{"compound": "wolframite indium tantalate(010) surface", "method": "r²SCAN", "VBM depth below vacuum [eV]": 7.30}
{"compound": "LiNb₂O₅(023) surface", "space_group": "Cmcm", "method": "r²SCAN", "specific surface energy [J/m^2]": 0.88}
{"compound": "CaMo6S8", "space_group": "R-3", "method": "r²SCAN", "density [g/cc]": 5.16, "energy above the convex hull of competing phases [meV atom⁻¹]": -17, "cohesive energy [eV per atom]": 5.00, "density of states at the Fermi level [per eV per atom]": 0.68}
{"compound": "Hg₂CdS₃(010) surface", "space_group": "Cmc2₁", "method": "r2SCAN+rVV10", "remark": "perhaps lowered by a distortion", "specific surface energy [J/m^2]": 0.38}